Calculated properties

Compound; Case; Functional; Remark; Result
α-cristobalite SiO2(101) slab bearing 4.9 single silanols (≡Si-OH) per square nanometer of surface; "band of the antisymmetric Hf-Cl stretch of Cl bonded to Hf (the higher in wavenumber of 2 such; one mode per cell) at the reacting site after the step Hf-O-H* + HfCl4 → Hf-O-HfCl3* + HCl (earlier: HfCl4 binds at O-H and loses Cl as HCl, then H2O replaces the grafted group's Cl with OH, releasing HCl (three times)), A_cell = 1.6 nm²"; PBEsol; "not checked against measurements; the product may have lower forms; less sure, as it couples to atoms that were held; rough, from few k-points"; infrared intensity per cell, sum of the two in-plane polarizations 6.2 km/mol
(2×1)-reconstructed Ge(100) surface with each dimer atom capped by a single H; "band of the Ge-Si stretch of Si bonded to three C and Ge (mixed with the motion of the slab's own bonds; one mode per cell) at the reacting site after the step Ge-H* + SiMe3(NMe2) → Ge-SiMe3* + HNMe2, A_cell = 1.3 nm²"; r2SCAN+rVV10; "not checked against measurements; this method's intensities are noisy on Si and Ge, and weak ones by twofold or more; the product may have lower forms"; infrared intensity I_⊥ (per cell, field perpendicular to the surface plane) 2.8 km/mol